{"compound": "hydrogen-passivated Si(100)-2×1 surface with a single H on every dimer atom", "system": "Si atom (in C4H13N2Si; bonded to H and 2 N, and to Si of the surface) of the adsorbed product of the step Si-H* + SiH(NMe2)3 → Si-SiH(NMe2)2* + HNMe2, 0.85 nm⁻² coverage", "method": "HSE06 ΔSCF on r2SCAN+rVV10 geometries", "remark": "its lab check passed, but had no case like this; the product may have lower forms", "core-level Si 2p3/2 binding energy (from the vacuum level of the adsorbate-free surface, calibrated to one measured line) [eV]": 105.02, "core-level Si 2p3/2 binding-energy shift (relative to the substrate's own line) [eV]": 1.10}